At the PBEsol (partly with r2SCAN force constants) + T-matrix and Boltzmann transport level, the Sb_B defect in zincblende boron phosphide (charge +1, 1 unpaired electron, no free-carrier scattering, 1e20 defects/cm³) (remark: the same calculation in r2SCAN missed its lab check on dopants that give free carriers; leaves out scattering by the defect's spin or reorientation; from a small supercell, whose images affect the defect strongly) shows a reduction of the lattice thermal conductivity at 300 K of 73 % and an added thermal resistivity at 300 K of 5.4 m K/kW.

According to ωB97X-D3(BJ), gaseous HCOOH (name: formic acid) has a zero-point energy of 0.929 eV, a lowest harmonic wavenumber of 636 cm-1 and a highest harmonic wavenumber of 3778 cm-1.

At the ωB97X-D3(BJ) level, gaseous Si(allyl)F3⁻ (doublet, anion of: (allyl)trifluorosilane) (remark: the ion is at best metastable) shows a Hirshfeld spin population on each F atom of 0.01.

At the PBEsol ΔSCF on r2SCAN+rVV10 geometries level, a surface Si atom (bonded to 3 Si, and to O of the adsorbate; 0.4 Å below the adsorbate-free surface's top heavy atom) beside intact adsorbed SiMe3(OMe) on clean Si(100)-p(2×2) surface with asymmetric dimers (coverage 0.85 per nm²) (remark: its lab check passed, but had no case like this; at best metastable, as a reacted form is lower) shows a core-level Si 2p3/2 binding energy (from the vacuum level of the adsorbate-free surface, calibrated to one measured line) of 105.27 eV and a core-level Si 2p3/2 binding-energy shift (relative to the substrate's own line) of 0.93 eV.

According to HSE06 on r2SCAN geometries, ZnO (P63mc) with Se on 6.25% of the O sites (2.6×10²¹ cm⁻³) (periodic array of neutral dopants, at the undoped r2SCAN lattice, no spin-orbit coupling) (remark: not checked against measurements; the valence band edge is ill-defined) has a calculated mean energy of the lowest impurity band in the gap (above the valence band edge) of 0.32 eV, a calculated bottom of the lowest impurity band in the gap (above the valence band edge) of 0.16 eV, a calculated top of the lowest impurity band in the gap (above the valence band edge) of 0.96 eV, a filling of the lowest impurity band in the gap of 100 %, a share on Se of the lowest impurity band in the gap of 34 % and a share on Se's neighbors of the lowest impurity band in the gap of 21 %.

At the PBEsol (partly with r2SCAN force constants) + T-matrix and Boltzmann transport level, the H_As defect in zincblende boron arsenide (neutral, H relaxed off the site, 1e20 defects/cm³) (remark: the same calculation in r2SCAN missed its lab check; from a small supercell, whose images affect the defect strongly) shows a reduction of the lattice thermal conductivity at 300 K of 92 % and an added thermal resistivity at 300 K of 9.4 m K/kW.

According to rev-vdW-DF2 on r2SCAN+rVV10 geometries, the reaction Si-C + HF → Si-F + H-C of one molecule with one Si-C bond in Si32C16O48H32 supercell representing OSG (SiCOH) with one CH2 bridge per three oxygen bridges (at one 1.86 Å bond picked as typical, with the attacked Si bonded to 2 O and 2 C, and the leaving C to 2 H and 2 Si at angles of 108°, 110° and 118° to the bond) (remark: barely checked against measurements; the glass is a bond-switching model; probably about 0.2 eV too low, to judge by coupled cluster on molecules) has a transition-state energy (relative to the free gas and the empty glass) of 1.50 eV and an activation barrier (from the molecule's lowest state beside the bond) of 1.98 eV.

At the r2SCAN on r2SCAN+rVV10 geometries level, the reaction Si-O + H2 → Si-H + H-O of one molecule with one Si-O bond in non-crystalline silicon oxycarbide containing 9 atom % C but no H (simulation cell Si42C10O64) (lowest found in a search over such bonds) (remark: the same calculation in r2SCAN+rVV10 missed its lab check on reaction energies; the glass is a bond-switching model) shows a reaction energy (from the free gas and the empty glass, negative if favourable) of -0.37 eV.